First-principles data

Formula & Space group & Case & Theory & Mean density of states in a window of roughly ±0.2 eV centred on E$_{F}$ [states/eV per atom] \\
\hline
Sc$_{2}$As(0 0 1) & P4/nmm & 14.8 Å thin film & DFT (PBEsol) & 0.926 \\
Al$_{4}$NiLa$_{2}$Ge$_{2}$(1 0 1) & I4/mmm & 12.4 Å thin film & r2SCAN meta-GGA & 0.364 \\